compound  system  theory  remark  net areal density of Pt atoms added per cycle at 300 °C [atoms/nm²]  net areal density of Si atoms added per cycle at 300 °C [atoms/nm²]
PtSi growth on Si-terminated PtSi(011) (unit cell with b < a < c) by thermal ALD with PtCl2(CO)2 dosed first and SiH3CH3 second  doses: 10 Pa for 2 s then 100 Pa for 10 s, with 5 s purges  a mean-field microkinetic model on optB88-vdW//rev-vdW-DF2 (worse than guessing on published processes)  this model missed its lab check; growth from the precursor alone may be false; the model has no sink for the precursor's carbon, so any that stays limits growth; some by-products' volatility is assumed; saturation is unsure, as dense layers rebuild the surface; self-limited growth, off the film's composition, with solid C favoured  2.4  1.4